Computed values

crystal & symmetry & system & functional & remark & result & lab value \\
\hline
monoclinic Fe2Pt2Ni7 & C2/m, no. 12 & - & DFT (PBEsol) & - & calculated band-gap energy 0.00 eV & - \\
tetragonal Nb5SiAs2 & I4/mcm, no. 140 & - & PET-MAD-S 1.6 (machine-learned potential) & - & G_VRH 84.02 GPa; Young's modulus E in the Hill approximation 215.9 GPa; stiffness matrix element C11 338.2 GPa; stiffness matrix element C12 96.82 GPa; stiffness matrix element C13 96.42 GPa; stiffness matrix element C33 261.1 GPa & - \\
chalcopyrite ZnSiSb2(1 1 0) surface & - & 10.7 Å thick layer & DFT (PBEsol) & - & E_surf 0.64 J/m² & - \\
cubic Co4CuSe8(0 0 1) surface & F-43m, no. 216 & 14.6 Å thick layer & HSE06 hybrid DFT & - & WF 5.87 eV & - \\
Ti2SiAsTe2 & - & neutral As-on-Ti antisite in a sheet, 24-atom cell & HISS & - & DOS within ~0.4 eV of E_F 0.257 states/eV per atom & - \\
Ga5P2As3 & Imm2 & - & PET-OMAD-S+D3(BJ) (machine-learned potential) & - & isotropic aggregate V_S 2.859 km s⁻¹; θ_D from the mean sound velocity 343.5 K & - \\
monoclinic GaAl3P2Sb2 & Cm, no. 8 & - & r2SCAN meta-GGA & - & directionally averaged hole effective mass (harmonic mean) 0.208 m₀; G_VRH 40.94 GPa; Young's modulus E in the Hill approximation 102.4 GPa; Poisson's ratio (Hill) 0.251; estimated Vickers hardness (empirical correlation) 6.182 GPa; longitudinal wave speed c_L in a polycrystal 5.657 km s⁻¹ & - \\
orthorhombic LaNi2Al5 & Immm, no. 71 & zinc substituting for nickel, on 1 of 8 sublattice sites & r2SCAN meta-GGA & - & DOS within ~0.4 eV of E_F 0.313 states/eV per atom & - \\
cubic neodymium nitride(1 1 0) surface & Fm-3m, no. 225 & 3.5 Å thick layer & DFT (PBEsol) & - & DOS within ~0.2 eV of E_F 2.570 states/eV per atom; degree of spin polarisation around E_F 98.99 %; maximum site-projected spin moment 2.787 Bohr magnetons & - \\
rutile vanadium dioxide(1 0 1) surface & P42/mnm, no. 136 & 11.9 Å thick layer & DFT-LDA & - & WF 5.33 eV & VO2 (P21/c): work function = 4.81 eV \\
monoclinic lutetium pyrogermanate(1 1 0) surface & C2/m, no. 12 & 16.1 Å thick layer & vdW-DF2 & - & electron affinity 3.55 eV & - \\
VP4 & C2/m & (001) surface, 9.8 Å film & MACE-MPA-0 (machine-learned potential) & - & E_surf 1.37 J/m² & - \\
trigonal CsRbCd2P2 & P-3m1, no. 164 & neutral antisite cadmium on the phosphorus sublattice, cell size N_atoms = 24 & DFT (PBEsol) & - & net spin magnetisation per cell 0.963 Bohr magnetons; maximum site-projected spin moment 0.072 Bohr magnetons & - \\
CsScS2 & R-3m & neutral S vacancy, 28-atom cell & r2SCAN meta-GGA & doubtful: the moment doesn't fit the electron count, so bands are partly filled on this k-mesh & net spin magnetisation per cell 1.555 Bohr magnetons; maximum site-projected spin moment 0.108 Bohr magnetons & - \\
Fe2Ga3 & P-3m1 & (0001) surface, 4.9 Å film & MACE-MPA-0 (machine-learned potential) & - & E_surf 1.36 J/m² & - \\
Ga7AlP8 & Pm & - & HSE06 hybrid DFT & - & calculated widest band gap in the vicinity of the Fermi level 2.195 eV; calculated energy separation between the highest filled and lowest empty states 2.195 eV & - \\
tetragonal Ca2PtAu & P4/mmm, no. 123 & - & DFT (PBEsol) & - & stiffness matrix element C33 93.02 GPa; stiffness matrix element C44 34.51 GPa; Poisson's ratio (Hill) 0.309; longitudinal wave speed c_L in a polycrystal 3.400 km s⁻¹; isotropic aggregate V_S 1.787 km s⁻¹; θ_D from the mean sound velocity 213.9 K & - \\
tetragonal CsCo2P2(1 0 1) surface & I4/mmm, no. 139 & 14.1 Å thick layer & optPBE-vdW & doubtful: it includes the strain energy of another functional's geometry & E_surf 1.00 J/m² & - \\
inverse spinel magnesium indium oxide & Imma, no. 74 & cadmium substituting for indium (6-fold site), on 1 of 8 sublattice sites & DD-RSH-CAM & - & calculated widest band gap in the vicinity of the Fermi level 1.613 eV; calculated energy separation between the highest filled and lowest empty states 1.596 eV; net spin magnetisation per cell 1 Bohr magnetons; maximum site-projected spin moment 0.361 Bohr magnetons & - \\
rhombohedral YInSe3 & R3m, no. 160 & - & HISS & - & calculated minimum direct band gap 1.889 eV & - \\
Rh2Pd7 & P-31m & (10-10) surface, 4.1 Å film & HSE06 hybrid DFT & - & calculated band-gap energy 0.00 eV & - \\
rhombohedral Cu3VSSe3 & R3m, no. 160 & - & DFT (PBEsol) & - & electron effective mass 1.50 m₀ & - \\
Hf3GaC2 & P63/mmc & neutral Ga-on-Hf antisite (6-fold site), 36-atom cell, from the pure elements & MACE-MPA-0 (machine-learned potential) & - & ΔE_f 5.36 eV & - \\
trigonal SrVZnF6(11-20) surface & P312, no. 149 & 10.8 Å thick layer & HSE06 hybrid DFT & - & E_surf 0.60 J/m² & - \\
Ni3Cu5 & Cmmm & - & r2SCAN meta-GGA & - & cell volume per atom 11.0 Å^3/atom & - \\
orthorhombic LaZn4(1 0 0) surface & Cmcm, no. 63 & 12.5 Å thick layer & HISS & - & WF 3.73 eV & - \\
tetragonal MoRhPt & I4mm, no. 107 & - & r2SCAN meta-GGA & - & DOS within ~0.2 eV of E_F 0.765 states/eV per atom; average band velocity magnitude at E_F 5.115 10⁵ m/s & - \\
tetragonal Nb4CrN5(0 0 1) surface & I4/m, no. 87 & 4.3 Å thick layer & r2SCAN+rVV10 & - & net spin moment 0.32 μB per atom & - \\
rhombohedral vanadium diselenide & R3m, no. 160 & two-dimensional crystal, 1-layer slab & HISS & - & maximum site-projected spin moment 1.266 Bohr magnetons & - \\
rhombohedral MoIr3O8 & R-3, no. 148 & neutral oxygen-site vacancy (next to 2 Ir and 1 Mo), cell size N_atoms = 24 & r2SCAN meta-GGA & - & mean radial shift ⟨Δr⟩ of the defect's first neighbours (negative if inward) -0.037 Å; largest displacement magnitude among host-lattice atoms 0.193 Å & - \\
orthorhombic potassium cuprate(III) & Cmcm, no. 63 & (1 0 0) face, 8.9 Å thick layer & HSE06 hybrid DFT & - & calculated minimum direct band gap 2.877 eV & - \\
NbFeNi2 & I4/mmm & (100) surface, 9.0 Å film & r2SCAN meta-GGA & doubtful: it includes the strain energy of another functional's geometry & E_surf 2.54 J/m² & - \\